formula  space group  theory  result
CaGeP2  I-42d  r2SCAN shifted to the HSE06 gap  refractive index extrapolated to infinite wavelength 2.98; electronic part of the relative permittivity (ε_el) 8.88; optical constant n at 589 nm 3.38; long-wavelength birefringence 0.198; Δn at 589 nm 0.179; threshold energy for direct absorption of 1 per micrometer 2.50 eV
Cu3Au-type MnPt₃  -  r2SCAN meta-GGA  optical reflectivity R at 450 nm 63 %; optical reflectivity R at 550 nm 55 %; optical reflectivity R at 633 nm 58 %; optical reflectivity R at 650 nm 60 %
Sc₆Mo₇  #166  r2SCAN meta-GGA  plasma frequency 4.08 eV; RMS Fermi velocity 3.23 ×10⁵ m/s; product of electrical resistivity ρ and carrier mean free path λ 10.4 ×10⁻¹⁶ Ω m²; lowest plasma frequency ω_p 2.43 eV; ω_p,max 4.69 eV; product of bulk resistivity and mean free path (ρ_0λ) along the optimal axis 8.07 ×10⁻¹⁶ Ω m²
NbGe  #63  r2SCAN meta-GGA  average QTAIM charge of Nb 0.85 e; average QTAIM charge of Ge -0.85 e
LiSr₂CeTe₄  #10  HSE06 hybrid DFT  calculated smallest valence-to-conduction band separation at the same k-point 1.63 eV
NiICl  #12  r2SCAN+U+rVV10  electron effective mass m_e* along the b direction 1.6 m0; m_e* along c 4.5 m0
Ba6IrPd2Au  R3  r2SCAN meta-GGA  ρ × λ (worst axis) 51.0 ×10⁻¹⁶ Ω m²; degree of transport spin polarisation -20 %
AgAlSiSe₄  #82  r2SCAN+rVV10  dE_g/dP 67.6 meV/GPa; calculated band gap volume deformation potential -2.65 eV; bulk modulus (K) 39.2 GPa